compound & theory & distance to the nearest Ir atom (at the easiest hop's saddle) [Å] & height above the clean surface's outermost atom (at the easiest hop's saddle) [Å] & Bader charge (at the easiest hop's saddle) [e] & magnitude of its Hirshfeld spin moment (at the easiest hop's saddle) [μB] \\
\hline
a single Co adatom on Ir(100) & r²SCAN+rVV10 & 2.34 & 1.88 & 0.48 & 2.23 \\